DFT results

Crystal & Space group & System & Theory & Remark & Calculated gap between filled and empty levels [eV] \\
\hline
Ge$_3$Si$_{11}$ & R3m & Ga-on-Si substitution (site 1 of 11), 1-in-33 replacement & PBEsol & doubtful & 0.000 \\